Simulation summary

| Crystal | Space group | System | measured | Method | Remark | Result |
|---|---|---|---|---|---|---|
| A15 Nb3Pt | Pm-3n | Ge substituting for Nb, 1 in 24 | - | PBEsol | - | electronic DOS in a window of about ±0.4 eV centered on the Fermi energy 0.980 states/eV per atom |
| Sc$_{6}$ZnBi$_{2}$ | P-62m | neutral Zn antisite on the Bi site, supercell of 27 atoms | - | r2SCAN+SOC | - | electronic DOS in a window of about ±0.4 eV centered on the Fermi energy 1.243 states/eV per atom |
| Ba$_{5}$Au$_{2}$Ga | I4/mcm | - | - | HSE06 | - | electronic DOS in a window of about ±0.4 eV centered on the Fermi energy 0.836 states/eV per atom |
| Ca3Ag2Zn | Cmmm | neutral H interstitial, 24-atom cell | - | PBEsol | - | electronic DOS in a window of about ±0.4 eV centered on the Fermi energy 0.647 states/eV per atom |
| LaPdNiSb$_{2}$ | P4/nmm | neutral Ni vacancy, supercell of 30 atoms | - | r2SCAN | - | electronic DOS in a window of about ±0.4 eV centered on the Fermi energy 0.443 states/eV per atom |
| In4Ga3As2Sb5 | P1 | neutral Sb-on-Ga antisite (next to 3 As and 3 Sb), 28-atom cell | - | BEEF-vdW | - | electronic DOS in a window of about ±0.4 eV centered on the Fermi energy 0.500 states/eV per atom |
| La3Ni4Ga2 | C2/m | Cd substituting for Ga, 1 in 6 | - | MGGAC | - | electronic DOS in a window of about ±0.4 eV centered on the Fermi energy 0.766 states/eV per atom |
| CaPtPdGa$_{2}$ | P4/nmm | neutral Ga vacancy (5-fold site), supercell of 30 atoms | - | HSE06 | - | electronic DOS in a window of about ±0.4 eV centered on the Fermi energy 0.338 states/eV per atom |
| YRhAu$_{2}$ | P4/mmm | neutral Rh antisite on the Au site, supercell of 32 atoms | - | r2SCAN | doubtful | electronic DOS in a window of about ±0.4 eV centered on the Fermi energy 0.257 states/eV per atom |
| Sc4Rh2PtGa | R-3m | neutral Ga vacancy, 32-atom cell | - | SG4 | - | electronic DOS in a window of about ±0.4 eV centered on the Fermi energy 0.571 states/eV per atom |
| L12 FePd$_{3}$ | - | - | ordered moment = 2.73 μB (Cu3Au type, for Fe, 300 K, neutron diffraction and magnetization) | PBEsol | - | electronic DOS in a window of about ±0.4 eV centered on the Fermi energy 1.018 states/eV per atom; DOS spin polarization near E$_{F}$ -51.17 %; highest spin moment of any atom 3.330 μB |
| CsCuAs | P-1 | - | - | optB86b-vdW | - | electronic DOS in a window of about ±0.4 eV centered on the Fermi energy 0.623 states/eV per atom |